Simulation summary

Crystal & Space group & Theory & Result \\
\hline
Pd$_2$Pt$_4$Ag & C2/m, No. 12 & r²SCAN & reflectance (450 nm) 68 %; reflectance (550 nm) 73 %; reflectance (633 nm) 76 %; reflectance (650 nm) 76 % \\
Sr$_2$DyMoO$_6$ & P2$_1$/c, No. 14 & r²SCAN+U & bulk over shear modulus 2.11; longitudinal sound speed 6.15 km/s; transverse sound speed 3.31 km/s; mean sound speed 3.70 km/s; Debye temperature 458 K; minimum lattice thermal conductivity 1.2 W/(m K) \\